Ca6 Hf1 S8 in Fm-3m
functional: HSE06
calculated band gap: 3.28 eV

C1 Hf1 Ta1 in Pnma, O in an interstitial position
functional: revTPSS
O–host binding energy for a single guest atom: 4.17 eV
relaxation volume of one O interstitial: 0.7 Å³
O-induced change in net cell magnetic moment (one atom added): 0.00 μ_B

Pd8Cu2In in C2/m
functional: r2SCAN
bulk elastic modulus: 172 GPa

Al1 Ni1 Tb1 in P-62m, (21-31) face, ISPIN = 1
functional: r2SCAN
γ_surf: 1.51 J m-2

Sc6 Se5 Si1 in C2/m
functional: r2SCAN
surface energy γ of the lowest-energy face in its most stable termination: 0.63 J m-2

I1 Sb1 Zn2 in I-42d
functional: HSE06
calculated direct band gap: 2.11 eV
calculated band gap including spin-orbit coupling: 1.85 eV

YVO3 in Pnma, (121) surface
functional: r2SCAN+U+rVV10
γ_surf: 1.72 J m-2

As1 Te2 Tl1 in R3m
functional: r2SCAN+rVV10
ECS flatness: 1

Hg1 Te3 Zn2 in Cc
functional: DD-RSH-CAM with spin-orbit coupling
calculated band gap: 1.48 eV

dipalladium silicide (Pd2Si) in I4/mmm, (213) face
functional: r2SCAN
work function: 4.73 eV
experiment: Pd2Si (P-62m): work function 5.1 eV (approximate mid-value of reported values)

Bi3 Li3 O10 Si2 in Pc
functional: r2SCAN
formation energy from the elements: -2.10 eV atom⁻¹

Lu2 Mo1 Tc3 in P6_3/mmc
functional: r2SCAN
net spin moment: 0.00 μB per atom